crystal, space group, functional, incompressibility [GPa], lab value
monoclinic Cs2KLa3TeSe5, Cm, PET-MAD-S 1.6 (machine-learned potential), 32, -
ZrNbGa2Sb2, P4mm, DFT (PBEsol), 112, -
LaAs2P, Pm, PET-OMat-S (machine-learned potential), 60, -
orthorhombic RbKAuAs, Amm2, MACE-MPA-0 (machine-learned potential), 21, -
rock-salt GaN, Fm-3m, DFT (r2SCAN), 245, "bulk modulus = 208 GPa (NaCl type, bulk material, high-pressure phase, high-pressure X-ray diffraction)"
tetragonal TiIr2In, P4/mmm, DFT (PBEsol), 229, -
rhombohedral Sc2Al3Ge, R-3m, DFT (PBEsol), 94, -
rhombohedral Cd6BeS7, R3m, DFT (r2SCAN), 62, -